First-principles data

1. alpha-quartz SiO2 in P3221, complex of Ge on the Si site and C on the O site, charge state -2: DFT-r2SCAN (remark: such values missed their lab check) initial-state O 1s core-level binding-energy shift relative to the perfect crystal (single atom 3.8 Å from the defect center, lower value of the 2 inequivalent sites at that distance) -5.06 eV, initial-state O 1s core-level binding energy shift relative to the pristine crystal, averaged over 2 atoms at 3.8 Å from the defect center (higher value of 2 inequivalent site types at that distance) -1.67 eV, O 1s XPS binding energy shift from the pristine host (initial-state approximation, one atom 3.9 Å away from the defect center) -1.56 eV, O 1s XPS binding energy shift from the pristine host (initial-state approximation, one atom 5.3 Å away from the defect center) -1.93 eV
2. the reaction Ru(Me-amd)2(CO)2(g) + 8 O3(g) → Ru(s) + 4 CO2(g) + 4 HCN(g) + 2 CO(g) + 7 H2(g) + 8 O2(g), Me-amd: N,N'-dimethylacetamidinate: ωB97M-V with measured sublimation enthalpies (remark: this method missed its lab check) enthalpy of reaction at 298 K -25.02 eV